Simulation summary

La/W co-doped tetragonal ZrO2 (P42/nmc) with 6.25% La and 3.12% W on the cation sites, stress-free, one quasi-random Zr29La2WO64 cell
functional: DFT (PBEsol)
remark: the same calculation in r2SCAN+rVV10 missed its lab check
average low-frequency dielectric constant at constant strain: 45.7
smallest principal component of the clamped static dielectric tensor: 23.1
intermediate principal low-frequency dielectric constant at constant strain, ionic plus electronic: 55.8
largest principal low-frequency dielectric constant, clamped (fixed strain): 58.3

oxygen-deficient Y-doped rutile TiO2 (2 Ti-site Y and 1 O vacancy in 8 f.u.), lowest arrangement found, (101) film clamped to the lattice of IrO2, space group P1, the ideal rutile cell's axes, single domain at 0 K and fixed strain
functional: DFT (PBEsol)
remark: the same calculation in r2SCAN+rVV10 missed its lab check; the rutile cell is partly reconstructed; the cell is polar, so this may be a frozen ferroelectric's response; undoped rutile TiO2 comes out much too soft
average total (electronic + ionic) dielectric constant: 42.9
through-thickness static relative permittivity: 50.9
static dielectric constant along a: 31.3
b-axis static dielectric constant: 33.6
static dielectric constant along c: 63.8

baddeleyite-type (P21/c) Hf0.5Zr0.5O2 with 12.5% P substitution and 3.12% charge-compensating vacancies, both as a share of cation sites, stress-free, one quasi-random Zr14Hf13P4O64 cell
functional: r2SCAN meta-GGA
average low-frequency dielectric constant at constant strain: 20.0
smallest principal component of the clamped static dielectric tensor: 16.9
intermediate principal low-frequency dielectric constant at constant strain, ionic plus electronic: 18.8
largest principal low-frequency dielectric constant, clamped (fixed strain): 24.2

perovskite SrHfO3 with 1 Sr vacancy and 1 O vacancy in 8 formula units, lowest arrangement found, stress-free, space group Pm, pseudocubic axes a ≤ b ≤ c, single domain at 0 K and fixed strain
functional: DFT-LDA
remark: the same calculation in r2SCAN+rVV10 missed its lab check
average total (electronic + ionic) dielectric constant: 23.9
static dielectric constant along a: 24.1
b-axis static dielectric constant: 22.9
static dielectric constant along c: 24.5

orthorhombic Pca2_1 ZrO2 doped with Ge on 6.25% of the cation sites, with uncompensated vacancies on 3.12% of the O sites, stress-free, one quasi-random Zr30Ge2O62 cell
functional: r²SCAN+rVV10
remark: not checked against measurements
average low-frequency dielectric constant at constant strain: 26.4
direction-averaged optical permittivity: 5.10
κ along the long axis a (static, fixed strain): 25.1
constant-strain static dielectric constant, b-axis component: 25.9
static k value along the polar c axis at fixed strain: 28.3

tetragonal (P42/nmc) ZrO2:La with La at a cation-site fraction of 12.5% and compensating V_O at an O-site fraction of 3.12%, clamped to the polar phase's (001) plane at +2% biaxial strain, in its own lowest orientation, one quasi-random Zr28La4O62 cell
functional: DFT-LDA
remark: the same calculation in r2SCAN+rVV10 missed its lab check; the tetragonal cell is distorted, and is tetragonal only on average
average low-frequency dielectric constant at constant strain: 31.5
strain-clamped static relative permittivity normal to the film, fourfold axis perpendicular to the film normal: 35.3
smallest principal component of the clamped static dielectric tensor: 24.5
intermediate principal low-frequency dielectric constant at constant strain, ionic plus electronic: 30.7
largest principal low-frequency dielectric constant, clamped (fixed strain): 39.4

HfO2:In,Ta (12.5 and 12.5 cat%, respectively) in the monoclinic P21/c phase, stress-free, one quasi-random Hf24In4Ta4O64 cell
functional: DFT-LDA
average low-frequency dielectric constant at constant strain: 18.4
smallest principal component of the clamped static dielectric tensor: 14.9
intermediate principal low-frequency dielectric constant at constant strain, ionic plus electronic: 19.4
largest principal low-frequency dielectric constant, clamped (fixed strain): 20.9

Hf0.5Zr0.5O2:(In,Ta) in the polar Pca2₁ phase, on 6.25% and 6.25% of cation sites respectively, stress-free, one quasi-random Hf14Zr14In2Ta2O64 cell
functional: DFT-LDA
average low-frequency dielectric constant at constant strain: 23.0
κ along the long axis a (static, fixed strain): 20.4
constant-strain static dielectric constant, b-axis component: 25.3
static k value along the polar c axis at fixed strain: 23.2

Fe-doped monoclinic Hf0.5Zr0.5O2 (P21/c) with Fe on 18.8% of cation sites and charge-compensating vacancies on 4.69% of O sites, stress-free, one quasi-random Hf13Zr13Fe6O61 cell
functional: r²SCAN+rVV10
remark: an electronic state is unsure
average low-frequency dielectric constant at constant strain: 18.9
smallest principal component of the clamped static dielectric tensor: 16.5
intermediate principal low-frequency dielectric constant at constant strain, ionic plus electronic: 20.0
largest principal low-frequency dielectric constant, clamped (fixed strain): 20.3

Ba/Nb co-doped tetragonal ZrO2 (P42/nmc) with 3.12% Ba and 6.25% Nb on the cation sites, stress-free, one quasi-random Zr29Nb2BaO64 cell
functional: DFT (PBEsol)
remark: the same calculation in r2SCAN+rVV10 missed its lab check; the tetragonal cell is distorted, and is tetragonal only on average; the cell is held, and may deform if free
average low-frequency dielectric constant at constant strain: 43.7
smallest principal component of the clamped static dielectric tensor: 22.9
intermediate principal low-frequency dielectric constant at constant strain, ionic plus electronic: 50.2
largest principal low-frequency dielectric constant, clamped (fixed strain): 57.9

(La, Al) co-substituted perovskite SrTiO3 (1 La on Sr sites and 1 Al on Ti sites per 4 formula units), lowest arrangement found, (110) film at +2% biaxial strain, space group P1, pseudocubic axes a ≤ b, single domain at 0 K and fixed strain
functional: DFT-LDA
remark: the same calculation in r2SCAN+rVV10 missed its lab check; functionals disagree on how polar it is; for one orientation of the dopants; the cell is polar, so this may be a frozen ferroelectric's response; omits the quantum motion that keeps real SrTiO3 non-polar
average total (electronic + ionic) dielectric constant: 142
through-thickness static relative permittivity: 116
static dielectric constant along a: 128
b-axis static dielectric constant: 207
static dielectric constant along c: 90.1

polar orthorhombic (Pca21) Hf0.5Zr0.5O2 with Sr on 6.25% of the cation sites and compensating vacancies on 3.12% of the O sites, (001) film at 0% biaxial strain, one quasi-random Hf15Zr15Sr2O62 cell
functional: r²SCAN+rVV10
remark: not checked against measurements
average low-frequency dielectric constant at constant strain: 23.2
out-of-plane static relative permittivity of the film, strain-clamped: 25.4
direction-averaged optical permittivity: 4.77
κ along the long axis a (static, fixed strain): 20.8
constant-strain static dielectric constant, b-axis component: 23.4
static k value along the polar c axis at fixed strain: 25.4